Computed values

- Rh2As [Fm-3m], (210) facet: r²SCAN work function 4.85 eV
- MnNi2 [I4/mmm], (001) surface: r²SCAN work function 4.56 eV
- Sc3HfIrPt3BiSb3 [R3m], (11-20) surface: GGA-PBEsol work function 4.12 eV
- Hf2VRu3 [P-3m1], (0001) surface: r²SCAN work function 3.43 eV
- ZrIr2Pt [P4/mmm], (110) facet: r²SCAN work function 4.44 eV
- Lu2NiIn2Sn4 [Cmmm], (151) facet, nonmagnetic calculation: r²SCAN work function 4.00 eV
- alpha-MoSi2 [I4/mmm], (101) surface: GGA-PBEsol work function 5.04 eV [measured: MoSi2 (I4/mmm): work function = 4.73 eV]
- manganese ditelluride (MnTe2) [P-3m1], (0001) facet: r2SCAN+rVV10 work function 5.05 eV